Calculated properties

When monoclinic ThTi2O6 [C2/c, no. 15] is calculated with r2SCAN, the volumetric mass density is 6.43 g/cm3, the energy relative to competing phases is 2 meV atom⁻¹ and the cohesive energy is 7.19 eV/atom. In the lab, it shows a density of 6.462 g/cm³ (α, synthetic, flux method, X-ray diffraction).
We ran r²SCAN+rVV10 on Ca3BiN [P63/mmc] and found that its volumetric mass density is 4.81 g/cm3, its energy relative to competing phases is 15 meV atom⁻¹ and its cohesive energy is 4.04 eV/atom.
We ran r2SCAN on orthorhombic EuAl2S4 [Cccm, no. 66] and found that its volumetric mass density is 3.44 g/cm3, its energy relative to competing phases is -67 meV atom⁻¹ and its cohesive energy is 4.69 eV/atom.
We ran r2SCAN on Ge3P4 [P-43m] and found that its volumetric mass density is 3.97 g/cm3, its energy relative to competing phases is 46 meV atom⁻¹ and its cohesive energy is 3.57 eV/atom.
When Bi2W2O9 [Pbcn] is calculated with r²SCAN+rVV10, the volumetric mass density is 8.95 g/cm3, the energy relative to competing phases is -5 meV atom⁻¹ and the cohesive energy is 5.69 eV/atom.
When triclinic Zr6RuO [P-1, no. 2] (treated as non-magnetic) is calculated with r2SCAN, the volumetric mass density is 7.19 g/cm3, the cohesive energy is 6.30 eV/atom and the DOS at the Fermi level is 0.473 per eV per atom.
We ran r²SCAN+rVV10 on tetragonal CuIn3Sb2Te2 [P-4m2, no. 115] and found that its volumetric mass density is 5.84 g/cm3, its energy relative to competing phases is 13 meV atom⁻¹ and its cohesive energy is 3.09 eV/atom.
When hexagonal Ge3As2O9 [P63/m, no. 176] is calculated with r2SCAN, the volumetric mass density is 4.02 g/cm3, the energy relative to competing phases is 54 meV atom⁻¹ and the cohesive energy is 4.63 eV/atom.